Calculated properties

When RbBi2CuBr8 (space group P-1) is calculated with r2SCAN+rVV10, the theoretical least direct gap with spin-orbit coupling is 0.94 eV.
We ran r2SCAN+rVV10 on KAuTe (space group Pmma) and found that its theoretical least direct gap with spin-orbit coupling is 0.79 eV.
When RbI3 (space group Pnma) is calculated with r2SCAN+rVV10, the theoretical least direct gap with spin-orbit coupling is 1.83 eV.
We ran r2SCAN+rVV10 on cesium rubidium hafnium selenide (CsRbHfSe3) (space group C2/c) and found that its theoretical least direct gap with spin-orbit coupling is 2.25 eV.
We ran r2SCAN+rVV10 on RbAu3S2 (space group P-3m1) and found that its theoretical least direct gap with spin-orbit coupling is 1.88 eV.
We ran r2SCAN on rubidium barium protactinium oxide (Rb2BaPa2O7) (space group I4/mmm) and found that its theoretical least direct gap with spin-orbit coupling is 3.07 eV.
When rubidium thallium copper chloride (RbTlCu2Cl4) (space group I222) is calculated with r2SCAN+rVV10, the theoretical least direct gap with spin-orbit coupling is 2.40 eV.
When LiPoO2Br (space group P21/m) is calculated with r2SCAN, the theoretical least direct gap with spin-orbit coupling is 3.11 eV.
When SrPb2O2Se (space group P21/m) is calculated with r2SCAN, the theoretical least direct gap with spin-orbit coupling is 2.16 eV.
We ran r2SCAN+rVV10 on Tl2O2BrCl (space group Pmm2) and found that its theoretical least direct gap with spin-orbit coupling is 1.11 eV.
When AgRe4O8F13 (space group C2) is calculated with r2SCAN+rVV10, the theoretical least direct gap with spin-orbit coupling is 2.36 eV.
We ran r2SCAN+rVV10 on lanthanum aluminum telluride (La3AlTe6) (space group Cmc21) and found that its theoretical least direct gap with spin-orbit coupling is 1.45 eV.
When strontium calcium tin hydride (Sr2CaSnH2) (space group Cmcm) is calculated with r2SCAN+rVV10, the theoretical least direct gap with spin-orbit coupling is 0.51 eV.
When potassium actinium sulfide (KAcS2) (space group R-3m) is calculated with r2SCAN+rVV10, the theoretical least direct gap with spin-orbit coupling is 3.20 eV.
When cubic Rb2TeI6 is calculated with r2SCAN+rVV10, the theoretical least direct gap with spin-orbit coupling is 1.49 eV.
We ran r2SCAN on sodium bismuth mercury oxide (Na3BiHg2O6) (space group C2/m) and found that its theoretical least direct gap with spin-orbit coupling is 0.59 eV.
We ran r2SCAN+rVV10 on rubidium copper gold sulfide (Rb2CuAuS2) (space group C2/m) and found that its theoretical least direct gap with spin-orbit coupling is 1.56 eV.
We ran r2SCAN+rVV10 on silver scandium iodide (AgScI4) (space group P2/m) and found that its theoretical least direct gap with spin-orbit coupling is 1.05 eV.
We ran r2SCAN on Na3Sc3TeS8 (space group R-3m) and found that its theoretical least direct gap with spin-orbit coupling is 2.10 eV.
When KHgSbS3 (space group C2/c) is calculated with r2SCAN+rVV10, the theoretical least direct gap with spin-orbit coupling is 2.19 eV.
We ran r2SCAN+rVV10 on barium lanthanum aluminum telluride (BaLaAlTe4) (space group P21/m) and found that its theoretical least direct gap with spin-orbit coupling is 1.28 eV.
We ran r2SCAN+rVV10 on K2ThBr2Cl4 (space group I4/mmm) and found that its theoretical least direct gap with spin-orbit coupling is 4.75 eV.
When AcP2O6Cl (space group C2/c) is calculated with r2SCAN, the theoretical least direct gap with spin-orbit coupling is 5.13 eV.
We ran r2SCAN+rVV10 on Sr2ZnO2IBr (space group I4mm) and found that its theoretical least direct gap with spin-orbit coupling is 3.39 eV.